formula; symmetry; theory; remark; excess enthalpy over a mechanical mixture of P63mc InN and P63mc GaN [meV per atom]
monoclinic ordered In₀.₅Ga₀.₅N; Cm; GFN1-xTB (tight binding); -; -76.05
trigonal InGa₅N₆; P31m; GGA-PBE; doubtful: it includes the strain energy of another functional's geometry; 12.92